rev-vdW-DF2 predicts that HNEt2 adsorbed on Ir(111), with a quarter layer of O in fcc hollows (2×2) (coverage 0.98 per nm², intact) has a length of the shortest adsorbate-to-surface N-Ir bond of 2.25 Å.